Simulation summary

CaMgRb2F6 [Fm-3m, No. 225] by DFT-PBE (remark: doubtful: the cell and its end members may not have kept one structure) => enthalpy of mixing ΔH_mix from the Pm-3m end members MgRbF3 and CaRbF3 -10.45 meV/atom